{"formula": "tetragonal La-Mg-In-Ga compound LaMg2InGa", "sg": "I4mm", "xc": "DFT (r2SCAN)", "nearest neighbours (In–Ga) [Å]": 2.63, "nearest neighbours (Mg–Ga) [Å]": 2.78, "nearest neighbours (La–Ga) [Å]": 3.41}
{"formula": "LaEu2SnN", "sg": "P4/mmm", "xc": "r2SCAN+rVV10", "nearest neighbours (Eu–N) [Å]": 2.52, "nearest neighbours (La–N) [Å]": 2.53, "nearest neighbours (La–Sn) [Å]": 3.56}